Co-V-Al compound Co2VAl (space group Fm-3m, #225), j: 0.2, double counting: fixed, bands: r2scan, kelvin: 600; r²SCAN+DMFT at 600 K with J = 0.2 eV and a fixed double counting (remark: with mostly assumed scattering); paramagnet's electronic thermal conductivity at 600 K by DMFT: 16.5 W/(m K)
cubic Laves phase LuCo2; r²SCAN+DMFT at 600 K with a fixed double counting (remark: with mostly assumed scattering); paramagnet's electronic thermal conductivity at 600 K by DMFT: 19.8 W/(m K)
Th-Co compound ThCo3 (space group R-3m, #166); r²SCAN+DMFT at 600 K with a fixed double counting (remark: with mostly assumed scattering); paramagnet's electronic thermal conductivity at 600 K by DMFT: 15.4 W/(m K)
MnGa4 (space group Im-3m); r²SCAN+DMFT at 600 K with a fixed double counting (remark: with mostly assumed scattering); paramagnet's electronic thermal conductivity at 600 K by DMFT: 19.0 W/(m K)
Nd2CoS (space group Cmcm); r²SCAN+DMFT at 600 K with a fixed double counting (remark: with mostly assumed scattering); paramagnet's electronic thermal conductivity at 600 K by DMFT: 21.1 W/(m K)
iron aluminum carbide Fe3AlC (space group R-3m, #166); r²SCAN+DMFT at 600 K with a fixed double counting (remark: with mostly assumed scattering); paramagnet's electronic thermal conductivity at 600 K by DMFT: 12.7 W/(m K)
G-phase Hf6Co16Ge7, double counting: fixed, bands: r2scan, kelvin: 600; r²SCAN+DMFT at 600 K with a fixed double counting (remark: with mostly assumed scattering); paramagnet's electronic thermal conductivity at 600 K by DMFT: 9.0 W/(m K)
Fe3Al (space group Fm-3m), u: 2.5, j: 0.1, double counting: fixed, bands: r2scan, kelvin: 600; r²SCAN+DMFT at 600 K with U = 2.5 eV, J = 0.1 eV and a fixed double counting (remark: with mostly assumed scattering); paramagnet's electronic thermal conductivity at 600 K by DMFT: 11.5 W/(m K)
Mn-Co-Ga compound MnCoGa (space group I4mm, #107), j: 0.3, double counting: fixed, bands: r2scan, kelvin: 600; r²SCAN+DMFT at 600 K with J = 0.3 eV and a fixed double counting (remark: with mostly assumed scattering); paramagnet's electronic thermal conductivity at 600 K by DMFT: 20.8 W/(m K)
Sc-Co compound Sc6Co5 (space group Immm, #71); r²SCAN+DMFT at 600 K with a fixed double counting (remark: with mostly assumed scattering); paramagnet's electronic thermal conductivity at 600 K by DMFT: 24.4 W/(m K)
Co (space group Fm-3m), double counting: fixed, bands: r2scan, kelvin: 600; r²SCAN+DMFT at 600 K with a fixed double counting (remark: with mostly assumed scattering); paramagnet's electronic thermal conductivity at 600 K by DMFT: 71.6 W/(m K)
Zr-Co-Ga compound Zr3Co8Ga (space group R3m, #160); r²SCAN+DMFT at 600 K with a fixed double counting (remark: with mostly assumed scattering); paramagnet's electronic thermal conductivity at 600 K by DMFT: 14.4 W/(m K)
Ti-Tc-Co compound Ti2TcCo (space group Fm-3m, #225); r²SCAN+DMFT at 600 K with a fixed double counting (remark: with mostly assumed scattering); paramagnet's electronic thermal conductivity at 600 K by DMFT: 33.1 W/(m K)
Fe-Zn compound FeZn2 (space group I4/mmm, #139), double counting: fixed, bands: r2scan, kelvin: 600; r²SCAN+DMFT at 600 K with a fixed double counting; paramagnet's electronic thermal conductivity at 600 K by DMFT: 12.5 W/(m K)
antiperovskite Co3SnC (space group Pm-3m, #221); r²SCAN+DMFT at 600 K with a fixed double counting (remark: with mostly assumed scattering); paramagnet's electronic thermal conductivity at 600 K by DMFT: 16.8 W/(m K)
Ba4Ag3Mn2O4Se4 (space group Ibam, #72); PBEsol+DMFT at 600 K (remark: with mostly assumed scattering); paramagnet's electronic thermal conductivity at 600 K by DMFT: 1.3 W/(m K); paramagnet's power factor at 600 K by DMFT: 5.4 μW/(cm K²)
strontium titanium oxide Sr5Ti5O13 (space group P-1, #2); r²SCAN+DMFT at 600 K (remark: with mostly assumed scattering); paramagnet's electronic thermal conductivity at 600 K by DMFT: 3.0 W/(m K)
GdRuSb2 (space group P4/nmm); r²SCAN+DMFT at 600 K with a fixed double counting (remark: with mostly assumed scattering); paramagnet's electronic thermal conductivity at 600 K by DMFT: 39.1 W/(m K)
TiCo6Ge6 (space group P6/mmm); r²SCAN+DMFT at 600 K with a fixed double counting (remark: with mostly assumed scattering); paramagnet's electronic thermal conductivity at 600 K by DMFT: 20.6 W/(m K)